DFT results

According to r²SCAN+rVV10, the ligand transfer F* + Si(CH3)3(NMe2) → NMe2* + SiF(CH3)3, which hands NMe2 to a top Al atom (originally bonded to 5 F) on alpha-AlF3 (01-12), 5-fold coordinated site (1.92 nm² cell) has a Bader charge of the reacting F atom at the transition state of -0.92 e, a Bader charge of the reacting Si atom at the transition state of 2.91 e and a Bader charge of the reacting N atom at the transition state of -1.36 e.
At the r²SCAN+rVV10 level, the ligand transfer F* + SiCl4 → Cl* + SiFCl3, which hands Cl to a top Zr atom (originally bonded to 6 F; already with 2 Cl in place of as many F) on β-ZrF4(100) (1.54 nm² cell) shows a Bader charge of the reacting F atom at the transition state of -0.87 e, a Bader charge of the reacting Si atom at the transition state of 3.03 e and a Bader charge of the reacting Cl atom at the transition state of -0.62 e.